Computed values

| Formula | Case | Theory | Remark | Initial-state chemical shift of the O 1s binding energy from its mean in the defect-free film [eV] | O 1s binding energy shift in the initial-state approximation, relative to the same atom without the defect [eV] |
|---|---|---|---|---|---|
| a-InGaZnO4 model prepared by cooling at 3 K/ps | O atom (bonded to 1 In and 3 Zn; 3.24 Å from the defect) at an O vacancy (charge +2; the missing O was bonded to 1 In, 1 Ga and 1 Zn; nearest metals Zn at 2.3 Å, Zn at 2.8 Å, Ga at 3.0 Å, Ga at 3.0 Å and In at 3.2 Å) | r2SCAN | not checked against measurements; a learned potential made the glass; without the cell's charged background, about 0.2 eV higher per unit of positive charge; with the core hole its sign may differ | 0.24 | 0.44 |